DFT results

With rVV10, we obtain for PbZrO3 (P4mm) (+1.2% biaxial strain in the (100) plane) (remark: doubtful) a hole conductivity effective mass (directional harmonic mean) of 0.601 m0. With AM05, we obtain for tetragonal Zr2BiLiO6 (P4/mmm) (remark: doubtful) a hole conductivity effective mass (directional harmonic mean) of 1.624 m0. With GGA-PBEsol, we obtain for monoclinic Y2GeSiO7 (Cm) (-1% biaxial strain in the (001) plane) (remark: doubtful) a hole conductivity effective mass (directional harmonic mean) of 3.073 m0. With DFT-LDA, we obtain for rhombohedral Al2MgS2Se2 (R-3m) (-0.8% biaxial strain in the (0001) plane) a hole conductivity effective mass (directional harmonic mean) of 0.880 m0, an energy relative to the unstrained structure of 1.146 meV per atom and an avg. in-plane stress (+ = tension) of -1.064 GPa. Calculations on monoclinic BiSbSTe2 (Pm) with GGA-PBEsol (remark: doubtful: the gap is so narrow that the bands may be inverted) yield a hole conductivity effective mass (directional harmonic mean) of 0.107 m0. With PBE+D3(BJ), we obtain for a free-standing 2D crystal of Sb2Te3 (antimony(III) telluride) (remark: doubtful) a hole conductivity effective mass (directional harmonic mean) of 0.579 m0. With GGA-PBEsol, we obtain for rhombohedral MgHfO3 (magnesium hafnate) (R32) (remark: doubtful) a hole conductivity effective mass (directional harmonic mean) of 1.110 m0. Calculations on monoclinic Hf3Si3N8 (Pm) with GGA-PBEsol (remark: doubtful) yield a hole conductivity effective mass (directional harmonic mean) of 1.438 m0. With GGA-PBEsol, we obtain for orthorhombic NaAs (P2_12_12_1) (at 1 GPa) a hole conductivity effective mass (directional harmonic mean) of 0.577 m0. Calculations on rhombohedral LuYSe2F2 (R-3m) (+1.6% biaxial strain in the (0001) plane) with GGA-PBEsol yield a hole conductivity effective mass (directional harmonic mean) of 0.420 m0, an energy relative to the unstrained structure of 4.791 meV per atom and an avg. in-plane stress (+ = tension) of 2.405 GPa. With GGA-PBEsol, we obtain for trigonal ordered In0.5Ga0.5N (P3m1) (+1.2% biaxial strain in the (0001) plane) (remark: doubtful: the gap is so narrow that the bands may be inverted) a hole conductivity effective mass (directional harmonic mean) of 0.126 m0. With GLLB-SC, we obtain for trigonal Mg4SrBaSb4 (P-3m1) (on the lattice of BaSrMg4Bi4) a hole conductivity effective mass (directional harmonic mean) of 0.285 m0. Calculations on tetragonal ordered Cs0.5K0.5F (P4/mmm) with revPBE (remark: doubtful) yield a hole conductivity effective mass (directional harmonic mean) of 1.565 m0. With AM05, we obtain for orthorhombic ordered Ge0.75Si0.25O2 (Cmmm) (+0.5% biaxial strain in the (100) plane) a hole conductivity effective mass (directional harmonic mean) of 1.357 m0. With GGA-PBE, we obtain for tetragonal Hf2SiN4 (I-42d) (-2.4% biaxial strain in the (001) plane) a hole conductivity effective mass (directional harmonic mean) of 1.024 m0, an energy relative to the unstrained structure of 15.91 meV per atom and an avg. in-plane stress (+ = tension) of -8.346 GPa. Calculations on SnSi2C3 (I-4m2) (+2.4% biaxial strain in the (001) plane, other dimensions held) with DFT-LDA yield a hole conductivity effective mass (directional harmonic mean) of 0.459 m0, an energy relative to the unstrained structure of 18.62 meV per atom and an avg. in-plane stress (+ = tension) of 10.21 GPa.